Computed values

compound, space group, system, method, calculated smallest direct gap [eV]
(100) HfZrO₄ surface, I4̄m2, t_film = 6.0 Å, HSE06@PBE, 5.819